Computed values

We ran transition-state theory on rev-vdW-DF2//r²SCAN+rVV10 on the reaction H* + H* → H2(g) (recombinative desorption) with one atom from each of two neighbouring top atoms that aren't dimerised (SiH-H and SiH-H) on H-terminated Si(001)-(2×1) under +3.0% in-plane strain (surface supercell of 2.51 nm²) (remark: r2SCAN+rVV10 missed its lab check on barriers; a lower path may exist) and found that its log10 of the rate constant in s⁻¹ at 400 °C is -3.9, its log10 of the rate constant in s⁻¹ at 600 °C is 0.5, its log10 of the rate constant in s⁻¹ at 800 °C is 3.3 and its log10 of the rate constant in s⁻¹ at 1000 °C is 5.2.

We ran transition-state theory on RPBE//r²SCAN+rVV10 on the reaction La-O-H* + HfCl4 → La-O-HfCl3* + HCl (next cycle's ligand exchange; following O-H* + LaCp3 → O-La(C5H5)2* + CpH and then O-La(C5H5)2* + H2O → O-La(C5H5)(OH)* + CpH and then O-La(C5H5)(OH)* + H2O → O-La(OH)2* + CpH; the grafted La is bonded to two O and two OH of the surface) on α-cristobalite SiO$_{2}$(101) surface with a single-silanol density of 4.9 nm⁻² (surface supercell of 1.63 nm²) (remark: r2SCAN+rVV10 missed its lab check on barriers; a higher saddle may lie on the way; a lower path may exist; other bonds change too; the products lie above the transition state; the reference surface relaxed to a lower form) and found that its log₁₀ of the first-order rate constant for reaction from the adsorbed state, in s⁻¹, at 100 °C is -5.9, its log₁₀ of the first-order rate constant for reaction from the adsorbed state, in s⁻¹, at 200 °C is -1.9, its log₁₀ of the first-order rate constant for reaction from the adsorbed state, in s⁻¹, at 300 °C is 0.8 and its log₁₀ of the first-order rate constant for reaction from the adsorbed state, in s⁻¹, at 400 °C is 2.7.